[harmonic transition-state theory on RPBE//rev-vdW-DF2] the reaction CH3OH* → CH3O* + H* on Ru(0001) precovered with 1.9 (EtCp) per nm², 1.59 nm² cell: log₁₀ of the forward rate constant k_f (s⁻¹) at 200 °C = 2.0, log₁₀ of the forward rate constant k_f (s⁻¹) at 300 °C = 3.7, log₁₀ of the forward rate constant k_f (s⁻¹) at 400 °C = 4.9, base-10 logarithm of the per-site reverse rate constant in s⁻¹ at 300 °C and unit coverages = 2.1
[harmonic transition-state theory on optB88-vdW//rev-vdW-DF2] hydrogen atom transfer from adsorbed AlH(N(CH3)2) to the Mo(110) surface leaving adsorbed Al(N(CH3)2) (remark: the same calculation in rev-vdW-DF2 missed its lab check on barriers; a bond is so stretched that an adsorbate may be little more than its pieces): log₁₀ of the forward rate constant k_f (s⁻¹) at 200 °C = 12.8, log₁₀ of the forward rate constant k_f (s⁻¹) at 300 °C = 12.9, log₁₀ of the forward rate constant k_f (s⁻¹) at 400 °C = 12.9